Computed values

HSE06 gives the Cu_Zn-S_O complex in ZnO (charge 0, spin 1/2, about Cs symmetry, nucleus: O with 1 Cu at 1.91 Å and 3 Zn at 1.96 to 1.98 Å, 1.91 Å from the atom with the most spin, mean of 2 alike) a ¹⁷O principal hyperfine coupling constant (smallest in magnitude) of -9.83 MHz, a ¹⁷O A-tensor eigenvalue of intermediate magnitude of -10.2 MHz, a ¹⁷O A-tensor eigenvalue of largest magnitude of -46.6 MHz and a core-polarisation term of the isotropic ¹⁷O HFCC of 9.55 MHz.
HSE06 gives N on O's site next to N on O's site in θ-Al2O3 [C2/m] (charge -1, spin 1/2, on the O site with 3 Al at a mean 1.79 Å and the O site with 3 Al at a mean 1.79 Å, about C2h symmetry, nucleus: O with 3 Al at 1.78 to 1.87 Å, 2.92 Å from the atom with the most spin, mean of 4 alike) (remark: this charge is never the stable one) a ¹⁷O principal hyperfine coupling constant (smallest in magnitude) of -0.97 MHz, a ¹⁷O A-tensor eigenvalue of intermediate magnitude of -1.03 MHz, a ¹⁷O A-tensor eigenvalue of largest magnitude of -4.42 MHz and a core-polarisation term of the isotropic ¹⁷O HFCC of 0.74 MHz.
HSE06 predicts that the S_O-Ta_Hf complex in monoclinic HfO2 (charge -1, spin 1, on the O site with 3 Hf at a mean 2.08 Å, about C1 symmetry, nucleus: O with 3 Hf at 2.13 to 2.18 Å and 1 Ta at 2.19 Å, 2.19 Å from the atom with the most spin) has a ¹⁷O principal hyperfine coupling constant (smallest in magnitude) of -0.55 MHz, a ¹⁷O A-tensor eigenvalue of intermediate magnitude of -4.49 MHz, a ¹⁷O A-tensor eigenvalue of largest magnitude of 4.64 MHz and a core-polarisation term of the isotropic ¹⁷O HFCC of 1.93 MHz.
HSE06 predicts that La on Hf's site next to a vacancy of O in HfSiO4 [I41/amd] (charge +2, spin 1/2, about C1 symmetry, nucleus: O with 1 Si at 1.65 Å and 2 Hf at 2.16 to 2.28 Å, 2.28 Å from the atom with the most spin) (remark: the defect's images may have set the spin's place) has a ¹⁷O principal hyperfine coupling constant (smallest in magnitude) of 0.44 MHz, a ¹⁷O A-tensor eigenvalue of intermediate magnitude of 1.73 MHz, a ¹⁷O A-tensor eigenvalue of largest magnitude of -151 MHz and a core-polarisation term of the isotropic ¹⁷O HFCC of 42.8 MHz.
HSE06 predicts that the Si_Zr-H_i complex in monoclinic ZrO2 (charge 0, spin 1/2, about C1 symmetry, nucleus: O with 1 Si at 1.63 Å and 2 Zr at 2.13 to 2.24 Å, 1.63 Å from the atom with the most spin) (remark: this charge is never the stable one) has a ¹⁷O principal hyperfine coupling constant (smallest in magnitude) of -36.4 MHz, a ¹⁷O A-tensor eigenvalue of intermediate magnitude of -37.6 MHz, a ¹⁷O A-tensor eigenvalue of largest magnitude of -63.1 MHz and a core-polarisation term of the isotropic ¹⁷O HFCC of 5.90 MHz.
HSE06 predicts that the Li_Ga-Si_Ga complex in monoclinic Ga2O3 (charge +1, spin 1, on the Ga site with 4 O at a mean 1.84 Å and the Ga site with 4 O at a mean 1.84 Å, about C1 symmetry, nucleus: O with 1 Li at 1.97 Å and 2 Ga at 2.00 to 2.03 Å, with the most spin) has a ¹⁷O principal hyperfine coupling constant (smallest in magnitude) of 42.1 MHz, a ¹⁷O A-tensor eigenvalue of intermediate magnitude of 43.6 MHz, a ¹⁷O A-tensor eigenvalue of largest magnitude of -159 MHz and a core-polarisation term of the isotropic ¹⁷O HFCC of 57.9 MHz.
HSE06 predicts that Fe_Ge in rutile GeO2 [P4_2/mnm, no. 136] (charge 0, spin 1, about D2h symmetry, nucleus: O with 3 Ge at 1.88 to 1.91 Å, 3.93 Å from the atom with the most spin, mean of 8 alike) has a ¹⁷O principal hyperfine coupling constant (smallest in magnitude) of -0.11 MHz, a ¹⁷O A-tensor eigenvalue of intermediate magnitude of -0.14 MHz, a ¹⁷O A-tensor eigenvalue of largest magnitude of -1.06 MHz and a core-polarisation term of the isotropic ¹⁷O HFCC of 0.11 MHz.
HSE06 predicts that the F_O-F_O complex in cubic Y2O3 (charge -1, spin 1/2, about C1 symmetry, nucleus: O with 4 Y at 2.22 to 2.28 Å, 3.97 Å from the atom with the most spin) has a ¹⁷O principal hyperfine coupling constant (smallest in magnitude) of -10.6 MHz, a ¹⁷O A-tensor eigenvalue of intermediate magnitude of -11.0 MHz, a ¹⁷O A-tensor eigenvalue of largest magnitude of -21.2 MHz and a core-polarisation term of the isotropic ¹⁷O HFCC of 2.19 MHz.
HSE06 predicts that the V_O-V_O complex in ZrSiO4 [I4_1/amd, no. 141] (charge +1, spin 1/2, about C2v symmetry, nucleus: O with 1 Si at 1.65 Å and 2 Zr at 2.12 to 2.25 Å, 3.85 Å from the atom with the most spin, mean of 2 alike) has a ¹⁷O principal hyperfine coupling constant (smallest in magnitude) of 0.31 MHz, a ¹⁷O A-tensor eigenvalue of intermediate magnitude of 0.84 MHz, a ¹⁷O A-tensor eigenvalue of largest magnitude of -3.62 MHz and a core-polarisation term of the isotropic ¹⁷O HFCC of 0.18 MHz.
HSE06 predicts that Ga on Hf's site next to a vacancy of O in HfZrO4 [Pc] (polar orthorhombic phase, Hf and Zr in alternate (001) planes, charge -2, spin 1/2, on the O site with 2 Hf and 1 Zr at a mean 2.11 Å, about C1 symmetry, nucleus: O with 1 Hf at 2.02 Å and 2 Zr at 2.03 to 2.11 Å, 5.68 Å from the atom with the most spin) has a ¹⁷O principal hyperfine coupling constant (smallest in magnitude) of -10.5 MHz, a ¹⁷O A-tensor eigenvalue of intermediate magnitude of -10.6 MHz, a ¹⁷O A-tensor eigenvalue of largest magnitude of -14.7 MHz and a core-polarisation term of the isotropic ¹⁷O HFCC of 0.84 MHz.
HSE06 gives Os_Ti in tetragonal SrTiO3 (charge 0, spin 1, about C1 symmetry, nucleus: O with 1 Ti at 1.93 Å, 1 Os at 1.99 Å and 3 Sr at 2.67 to 2.81 Å, 1.99 Å from the atom with the most spin) (remark: some of the distortion may be the host's own) a ¹⁷O principal hyperfine coupling constant (smallest in magnitude) of 2.11 MHz, a ¹⁷O A-tensor eigenvalue of intermediate magnitude of 4.13 MHz, a ¹⁷O A-tensor eigenvalue of largest magnitude of -7.67 MHz and a core-polarisation term of the isotropic ¹⁷O HFCC of 2.70 MHz.